Simulation summary

r2SCAN with HSE06's shift run on a-B–C–N–H (27 at.% B, 5 at.% C, 23 at.% N and 45 at.% H, density 1.897 g/cm³) (remark: a learned potential made the glass; this method failed a lab check: refractive index) finished: refractive index at 633 nm = 1.931